Calculated properties

[r2SCAN molecular dynamics] NH₂- and NH-containing a-Si₃N₄ in a rearranged atomic configuration, one impact of a neutral 35 eV Ar atom, incident along the normal, aimed at a point 0.1 Å from the middle of the widest gap between the top atoms, on a line that passes 1.87 Å from H 2.1 Å below the top and 0.54 Å from N 3.1 Å below the top, slab at 0 K (remark: the total energy wasn't well conserved; one trajectory, not a mean; a learned potential made the glass): maximum recoil energy of any Si target atom = 1.76 eV, maximum recoil energy of any N target atom = 12.34 eV, maximum recoil energy of any H target atom = 2.04 eV
[HSE06 on r2SCAN geometries] InGaZnO4 (R3m) with Ti on 11.1% of the Ga sites (1.4×10²¹ cm⁻³), crystal with Ga and Zn in separate layers, periodic array of neutral dopants, at the undoped r2SCAN lattice, no spin-orbit coupling (remark: not checked against measurements): doping-induced valence band edge shift (aligned at the host cores) = -0.073 eV, Bloch character retained by the valence band edge = 95 %, projection of the VBM state onto Ti = 0.3 %, host-core-aligned shift of the conduction band minimum (CBM) with doping = -0.065 eV, unfolded spectral weight of the conduction band minimum = 98 %, proportion of the CBM wavefunction residing on Ti = 0.7 %
[r2SCAN+rVV10] Hf(MeCp)2Me(OMe) adsorbed on α-cristobalite SiO2(101) with 4.9 single silanols per nm², coverage 0.61 per nm², intact: adsorbate net charge from Bader analysis = 0.07 e, VL shift upon adsorption = -0.44 eV
[transition-state theory on r2SCAN+rVV10] Ru (0001), bare, reaction Ti(NMe2)4 → Ti(NMe2)3* + NMe2* (Ti(NMe2)4 = tetrakis(dimethylamido)titanium) at a full inhibitor layer of acetylacetone (enol) (bound by Hacac → C5H7O2* + ½ H2; 2.5 per nm²), less one molecule per cell,, supercell area 1.57 nm², p_gas = 10 Pa (remark: not checked against measurements; from a constrained structure, not a true saddle; the inhibitors move aside, over an unknown barrier; with estimated vibrations): base-10 logarithm of the Arrhenius A factor for reaction from the adsorbed precursor state in s⁻¹ at 250 °C = 8.1, log10 of the first-order rate constant for reaction of the adsorbed species, in s⁻¹, at 250 °C = -12.3
[r²SCAN] orthorhombic disilicon dinitride oxide (Cmc2₁), Mn replacing Si, ground-state configuration in each charge state (remark: not checked against measurements): acceptor level (0/−) above Ev = 1.97 eV, rate of change with pressure of ET − EV for the (0/-1) level = 41 meV/GPa, pressure coefficient of the (0/-1) transition level relative to the conduction band, as depth below the CBM = 25 meV/GPa
[r²SCAN] cubic silicon (Fd-3m), under [111] uniaxial tensile stress: min. phonon freq. (15% tensile strain, small-supercell q-points, excl. Γ acoustic modes, imaginary if < 0) = 4.18 THz
[HSE06 on r2SCAN+rVV10 geometries] wurtzite-type GaN with gadolinium substituted on 16.7% of the cation sites, (0001) film, -3% biaxial strain, one Ga₄₀Gd₈N₄₈ SQS, lowest-barrier unconstrained switching path found, 48 f.u. (remark: 4f levels left out): theoretical E_gap (at the transition state) = 2.90 eV
[r2SCAN+rVV10//PBE0-D3(BJ)] gas-phase reaction Al(CH3)I2 → AlI + CH3I (remark: not checked against measurements): ΔH_rxn at 298 K = 279.6 kJ mol⁻¹
[scalar-relativistic r2SCAN] an isolated pair of neutral Br and Nb atoms, lowest electronic state found: E(next) − E(lowest) for the electron configurations found at R = 1.6 Å = 0.25 eV, E(next) − E(lowest) for the electron configurations found at R = 1.8 Å = 0.21 eV, E(next) − E(lowest) for the electron configurations found at R = 2 Å = 0.53 eV, E(next) − E(lowest) for the electron configurations found at R = 2.2 Å = 0.35 eV
[RPBE//rev-vdW-DF2] surface reaction NH(ads) → H(ads) + N(ads) on Al-terminated Al₃Ti(110) (remark: not checked against measurements): ΔrE for separately adsorbed species = 0.56 eV
[PBEsol on rescaled r2SCAN geometries] hexagonal molybdenum phosphide (P-6m2), hydrogen trapped by the phosphorus vacancy, H coordination: 3 Mo + 1 P, incl. E_f of the P vacancy, μ_H from H₂(g), μ_P from elemental P (remark: not checked against measurements): solution energy E_sol excluding zero-point energy = 2.72 eV, impurity solution energy after r2SCAN zero-point correction = 2.72 eV
[r2SCAN + T-matrix and Boltzmann transport] zincblende boron phosphide (F-43m), Si replacing P, net charge -1 per defect, number density 1 x 10^20/cm^3, scattering by free charge carriers excluded (remark: this method missed its lab check on dopants that give free carriers; the change in the bonds probably reaches beyond the atoms calculated): lattice thermal conductivity at 300 K with defect scattering from the mass difference only = 466 W/(m K), lattice thermal conductivity κL at 300 K including only the force-constant perturbation of the defect = 436 W/(m K)
[LDA] planar-constrained hexagonal h-GaN with 4.17% of the cations replaced by Ca and 4.17% by Si, 0 GPa, Ga₄₄Ca₂Si₂N₄₈ quasirandom supercell, single configuration (remark: the same calculation in HSE06 missed its lab check): theoretical E_gap (counting any defect levels) = 1.63 eV
[r2SCAN on r2SCAN+rVV10 geometries] amorphous SiCN:H with a hydrogen content of 39 at.% (simulation cell Si₃₆N₂₂C₂₈H₅₄), one N2 molecule, at the bottleneck of one simulation cell, centered 1.78 Å from the nearest atom of the unperturbed glass, shortest guest–host contact N···H 2.41 Å (remark: not checked against measurements; the glass is a bond-switching model; the top is approximate, as no saddle converged): activation energy for permeation, from the gas phase to the top of the easiest path through the glass = 0.34 eV, diffusion energy barrier ΔE_diff (top of the easiest pathway through the glass, with the lowest-energy site as zero) = 0.40 eV
[CCSD(T)//ωB97X-D3(BJ)] dissociative electron attachment to gas-phase SiF₂(NH₂)₂ forming NH₂⁻ and SiF₂(NH₂) (remark: not checked against measurements): Eth (thermochemical, 0 K) = 4.34 eV
[ωB97M-V//ωB97X-D3(BJ)] the gas-phase dissociation Ge(O)Me2⁻ → GeMe2⁻ + O (remark: not checked against measurements): dissociation energy D_0 = 4.86 eV
[PBEsol on r2SCAN+rVV10 geometries] unsupported (100) nanosheet comprising 8 cationic layers of t-ZrO₂ (P42/nmc), Miller indices based on a 3.6 × 3.6 × 5.2 Å unit cell, relaxed in-plane lattice constants, areas taken before relaxation, unpassivated (remark: not checked against measurements; the film left that phase as it relaxed, and what it became depends on the search): surface excess energy per unit area relative to the parent crystal, averaged over both sides = 0.793 J m⁻², total energy relative to the bulk m-phase (P21/c) = 310.2 meV per cation, abs. face-to-face vacuum-level offset = 0.00 eV
[ωB97M-V without VV10//ωB97X-D3(BJ)] gaseous TiOF2, name: difluorooxotitanium: μ = 1.15 D
[rev-vdW-DF2] one Hf atom filling a single Ru vacancy 1.3 Å beneath the Al-terminated (100) facet of RuAl: height h of Hf above the top atoms of the bare surface = -1.34 Å, deviation of the hafnium atom from the regular lattice position = 0.08 Å, Hf–Ru nearest-neighbour distance = 2.74 Å, Hf–Al nearest-neighbour distance = 2.75 Å, Hf Bader charge = 1.02 e, greatest distance moved by a host atom = 0.28 Å
[ωB97M-V without VV10//ωB97X-D3(BJ)] gaseous ZnMe(NEt2), name: (diethylamido)(methyl)zinc (remark: not checked against measurements): isotropic static electronic polarizability = 14.8 Å3
[r2SCAN-D4/SMD//B3LYP-D4] aqueous cleavage of the Zn-O bond of Zn(OH)(H2O)2-OSn(OH)3 (a cluster model of an oxide of In, Ga, Zn or Sn, such as IGZO or ITO) by F⁻, 3 additional explicit waters, etchant concentration 1 mol/L, via initial coordination of the entering group to the metal (remark: this method missed its lab check; the change with temperature is unreliable; the metal has fewer neighbors than in many solids, so may react far more easily than its film; the metal may hold too few waters; ωB97M-V's barriers on metals are below measured ones; forms with a further bridge, which can be much lower, were left out): base-10 logarithm of the per-bond Eyring rate in s⁻¹ at 80 °C and an etchant concentration of 1 mol L⁻¹ = 7.5
[RPBE on rescaled r2SCAN geometries] Rh (Fm-3m), free-standing 1.21 nm diameter [100] nanowire, 32 atoms per repeat (remark: not checked against measurements): energy per atom relative to the bulk crystal at 0 K = 0.654 eV/atom, excess energy per unit nominal surface area at 0 K = 2.25 J m⁻²
[HSE06 (partly with r2SCAN force constants) + T-matrix and Boltzmann transport] zincblende gallium(III) phosphide (F-43m), As replacing Ga, charge-neutral (remark: the same calculation in r2SCAN missed its lab check; from a small supercell, whose images affect the defect strongly; the force constants are rough): lattice thermal conductivity (LTC) with 1 × 10^17 defects/cm^3 at T = 300 K = 109 W/(m K), lattice thermal conductivity at 300 K for a defect concentration of 1 × 10¹⁸ cm⁻³ = 90.0 W/(m K), lattice heat conductivity for 1 × 10¹⁹ defects per cubic centimeter at 300 K = 56.5 W/(m K), lattice thermal conductivity at 300 K for a defect concentration of 1 × 10²⁰ cm⁻³ = 27.8 W/(m K), lattice thermal conductivity (LTC) with 1 × 10^21 defects/cm^3 at T = 300 K = 9.68 W/(m K)
[r²SCAN] amorphous InGaZnO4 (cooled at 3 K/ps), O atom (bonded to 3 In and 1 Ga; 2.94 Å from the defect) at an O vacancy (charge +2; the missing O was bonded to 1 In, 1 Ga and 2 Zn; nearest metals Zn at 2.1 Å, Zn at 2.3 Å, In at 2.5 Å, Zn at 3.0 Å and Ga at 3.1 Å) (remark: not checked against measurements; a learned potential made the glass; includes a lasting rearrangement of the glass; without the cell's charged background, about 0.2 eV higher per unit of positive charge; with the core hole its sign may differ): initial-state O 1s core-level binding energy shift relative to the O average in the defect-free film = 0.06 eV, initial-state O 1s core-level shift (CLS) from the same atom's binding energy in the pristine structure = -0.16 eV